Calculated properties

We ran GGA-PBEsol on InScAl$_2$N$_4$ [P3m1] and found that its calculated band gap is 1.54 eV. We ran HSE on Y$_3$RhZn$_2$ [P4/mmm] and found that its calculated band gap is 0.00 eV. When A15 V$_3$Ge (sheared by +3.6% between the [110] and [001] axes) is calculated with HSE, the calculated band gap is 0.00 eV. Experimentally, unstrained V3Ge (A15, Pm-3n) has a band gap of 0 eV (a metal, no gap). We ran HISS on Ag$_3$NbSe$_2$Te$_2$ [Fmm2] (with the lattice vectors of K$_3$NbSe$_2$Te$_2$) and found that its calculated band gap is 2.22 eV. We ran HSE on TlF (thallium(I) fluoride) [Pbcm] and found that its calculated band gap is 3.60 eV. We ran HISS on ZrNbCN [Pmma] ((001) biaxial strain, ε = +0.5%) and found that its calculated band gap is 0.00 eV. We ran HSE on Pb$_6$S$_5$Se [C2/m] and found that its calculated band gap is 0.88 eV. When Rb2AsGeH [P21/m] (on the lattice of Rb2AsSnH) is calculated with GW (G0W0@r²SCAN), the calculated band gap is 0.76 eV. When K2Li4SbAs [Pmm2] is calculated with DD-r²SCANH, the calculated band gap is 1.80 eV. We ran HSE06+D3 on Al2TeS4 [C2/m] (on the lattice of In2TeS4) and found that its calculated band gap is 2.20 eV. We ran HSE on ramsdellite titania [Pnma] (+1.5% [010] uniaxial strain) and found that its calculated band gap is 4.08 eV. Experiment gives unstrained TiO2 (phase not stated) a band gap of 3.0 eV (bulk). We ran r²SCAN+rVV10 on BiSbAs$_2$ [R3m] and found that its calculated band gap is 0.00 eV. We ran HISS on AlAg [Pmma] and found that its calculated band gap is 0.00 eV. We ran HSE on Rb$_2$CuAgHfTe$_4$ [C222] (at 1 GPa) and found that its calculated band gap is 2.06 eV. We ran rev-vdW-DF2 on ordered In$_{0.25}$Ga$_{0.75}$S [R3m] (at 2 GPa) and found that its calculated band gap is 1.08 eV. We ran v2-sregTM on Rh$_3$Ni$_3$Ru$_2$Al$_8$ [P4/mmm] and found that its calculated band gap is 0.00 eV. When HfGa2-type TiAl$_2$ ((001) biaxial strain, ε = +3%) is calculated with DFT-LDA, the calculated band gap is 0.00 eV. We ran HSE on BaSeBr [Immm] and found that its calculated band gap is 2.72 eV. We ran MS2 on Ba$_2$CuO$_3$ [Immm] (+2.4% [010] uniaxial strain) and found that its calculated band gap is 0.00 eV. We ran GGA-PBEsol on Hg$_4$CdSe$_4$Te [Imm2] and found that its calculated band gap is 0.00 eV. We ran r²SCAN on HfTiGe$_2$O$_8$ [C2/m] and found that its calculated band gap is 1.97 eV. We ran r²SCAN+rVV10 on CrRh$_5$ [P4/mmm] (+2.4% strain along the [100] axis, no transverse cell relaxation) and found that its calculated band gap is 0.00 eV. We ran DFT-LDA on Cd2Zr3O8 [C2/m] (+1.5% biaxial strain in the (010) plane, other dimensions held) and found that its calculated band gap is 2.94 eV. We ran M06 on CuBSeS [P$\bar{4}$] and found that its calculated band gap is 3.46 eV.